Computed values

- Sn2PtS6 (C2/m): r2SCAN+D3(BJ) me* 0.46 mₑ